DFT results

compound	symmetry	system	method	remark	quadrupole coupling eQVzz/h of ⁷⁵As [MHz]	field-gradient asymmetry η
zinc-blende GaAs	F-43m	O on As's site next to S on As's site, charge +1, spin 1/2, about Cs symmetry, nucleus: As with 4 Ga at 2.45 to 2.46 Å, 6.23 Å from the atom with the most spin, mean of 2 alike	HSE06 hybrid DFT	this charge is never the stable one; rough, as it's sensitive to the k-mesh	-6.30	0.44